Computed values

DFT (PBEsol) predicts that ScInSe2 (R3m) has an E_form of -1.17 eV/atom.

MACE-MPA-0 (machine-learned potential) predicts that Li12BiSb3 (Pm-3m) has an E_form of -0.61 eV/atom.

r2SCAN meta-GGA gives MgZn2O3 (P31m) an E_form of -2.05 eV/atom.

DFT (PBEsol) predicts that Au3Sn (Pmmn) has an E_form of -0.08 eV/atom.

r2SCAN meta-GGA predicts that HfCuGa2 (P4/mmm) has an E_form of -0.40 eV/atom.

BLYP+SOC predicts that MgZn2Se3 (P6_3mc) (remark: doubtful: it includes the strain energy of another functional's geometry) has an E_form of -0.96 eV/atom.

DFT (PBEsol) gives Fe6IrRh2Au3 (C2/m) an E_form of 0.09 eV/atom.

DFT (PBEsol) predicts that Ba3Y (Pmm2) has an E_form of 0.19 eV/atom.

DFT (PBEsol) predicts that InCu4Sn (F-43m) has an E_form of 0.00 eV/atom.

r2SCAN meta-GGA predicts that RhNi2Zn3 (P4/mmm) has an E_form of -0.32 eV/atom.

SevenNet-0 (machine-learned potential) gives YTl2BiS4 (P2/m) an E_form of -0.96 eV/atom.

DFT-LDA gives ordered Hf0.5Ti0.5WSi2 (Pm) (remark: doubtful: it includes the strain energy of another functional's geometry) an E_form of -0.45 eV/atom.

PET-MAD-S 1.6 (machine-learned potential) gives SrMg2Bi2 (I4/mmm) an E_form of -0.68 eV/atom.

MACE-MPA-0 (machine-learned potential) gives ordered NbW0.5Mo0.5 (P4/mmm) an E_form of -0.08 eV/atom.

DFT (PBEsol) predicts that Hf4C3O (Cmmm) has an E_form of -1.47 eV/atom.

SevenNet-0 (machine-learned potential) predicts that Fe4Ir (I4/m) has an E_form of -0.12 eV/atom.

PET-OMAD-S (machine-learned potential) predicts that In4NSb3 (R3m) has an E_form of 0.20 eV/atom.

r2SCAN meta-GGA predicts that AuGaS2 (Cc) has an E_form of -0.53 eV/atom.

DFT (PBEsol) predicts that ordered Hf1.5Ti0.5CN (Pmm2) has an E_form of -1.46 eV/atom.

HSE06 hybrid DFT gives HfAuCoZn (F-43m) (remark: not the ground state) an E_form of -0.46 eV/atom.

DFT (PBEsol) predicts that Y4Al2O (I4/mmm) has an E_form of -1.06 eV/atom.

DFT (PBEsol) gives CdPbF6 (R-3) (remark: doubtful: two programs disagree under PBEsol) an E_form of -2.00 eV/atom.

HSE06 hybrid DFT gives TiWP2 (P-3m1) an E_form of -0.84 eV/atom.

SCAN predicts that In4AlP2N3 (Imm2) (remark: doubtful: it includes the strain energy of another functional's geometry) has an E_form of -0.21 eV/atom.

r2SCAN meta-GGA predicts that TiRu2RhAl2 (Cmmm) has an E_form of -0.93 eV/atom.

DFT (PBEsol) gives Ni2CuSn (I4/mmm) an E_form of -0.17 eV/atom.

r2SCAN meta-GGA predicts that SrCaAgSb (F-43m) has an E_form of -0.77 eV/atom.

SevenNet-l3i5 (machine-learned potential) predicts that BaPdInAl2 (I4mm) has an E_form of -0.52 eV/atom.

r2SCAN meta-GGA gives BaNiRhP2 (I-4m2) an E_form of -0.95 eV/atom.

r²SCAN+D3(BJ)-ATM predicts that RbSr2TaO5 (Immm) (remark: doubtful: it includes the strain energy of another functional's geometry) has an E_form of -3.04 eV/atom.

PBEsol+SOC predicts that TaZnGaGe (I-4m2) (remark: doubtful: it includes the strain energy of another functional's geometry) has an E_form of -0.11 eV/atom.

r2SCAN meta-GGA gives Hf2PtSe3STe2 (Cm) (remark: doubtful: it includes the strain energy of another functional's geometry) an E_form of -0.99 eV/atom.